First-principles data

Crystal  Symmetry  Case  Method  Remark  Result
4H-silicon carbide  -  interstitial B, 4H polytype, charge 0, spin 1/2, about Cs symmetry, nucleus: C with 4 Si at 1.86 to 1.89 Å, 2.81 Å from the atom with the most spin, mean of 2 alike  hybrid DFT (HSE06)  this charge is never the stable one  isotropic ¹³C hyperfine coupling a 18.1 MHz; axial ¹³C hyperfine coupling b (A∥ = a + 2b) 1.70 MHz; net spin on the atom (in its Voronoi cell) 0.018 electrons; net s spin on the atom (in its PAW sphere) 0.003 electrons; net p spin on the atom (in its PAW sphere) 0.007 electrons
C (carbon)  Fd-3m, no. 227  O–vacancy pair, charge 0, spin 1, about C3v symmetry, nucleus: C with 4 C at 1.54 to 1.55 Å, 2.45 Å from the atom with the most spin, mean of 6 alike  r²SCAN on HSE06 geometries  in a test radical the isotropic part was over 25% off the all-electron value  isotropic ¹³C hyperfine coupling a 15.6 MHz; axial ¹³C hyperfine coupling b (A∥ = a + 2b) 2.04 MHz
alpha-quartz silica  P3221, no. 154  C replacing O paired with As replacing Si, charge 0, spin 1/2, about C1 symmetry, nucleus: C with 1 O at 1.35 Å, 1 Si at 1.85 Å and 1 As at 1.89 Å, part of the defect and with the most spin  hybrid DFT (HSE06)  -  isotropic ¹³C hyperfine coupling a 84.7 MHz; axial ¹³C hyperfine coupling b (A∥ = a + 2b) 67.2 MHz; net spin on the atom (in its Voronoi cell) 0.723 electrons; net s spin on the atom (in its PAW sphere) 0.024 electrons; net p spin on the atom (in its PAW sphere) 0.358 electrons
monoclinic zirconia  -  vacant O site paired with C replacing O, charge +1, spin 1/2, on the O site with 4 Zr at a mean 2.21 Å and the O site with 3 Zr at a mean 2.09 Å, about C1 symmetry, nucleus: C with 4 Zr at 2.14 to 2.39 Å, part of the defect and with the most spin  DD-PBE0 on HSE06 geometries  this charge is never the stable one  isotropic ¹³C hyperfine coupling a 26.6 MHz; axial ¹³C hyperfine coupling b (A∥ = a + 2b) 57.1 MHz; net spin on the atom (in its Voronoi cell) 0.684 electrons